compound, functional, remark, 298 K reaction enthalpy [kJ/mol]
gas-phase reaction Lu(NEtMe)3 → Lu(NHMe)(NEtMe)2 + C2H4, CCSD(T)//PBE0-D3(BJ), not checked against measurements, 81.6
gas-phase reaction WCl5 + HF → WFCl4 + HCl, r2SCAN-D4//PBE0-D3(BJ), spin-orbit coupling is treated only roughly, -21.1